Calculated properties

- praseodymium yttrium hydride PrY3H6 (No. 166): r2SCANh E_f -0.7 eV/atom
- SbAsSe4 (No. 4): r2SCAN+rVV10 E_f -0.2 eV/atom
- Nb3Mn3BeSi2 (P-62m): r2SCAN E_f -0.5 eV/atom
- beryllium aluminum vanadium oxide BeAl2VO6 (No. 14): r2SCAN+U E_f -3.0 eV/atom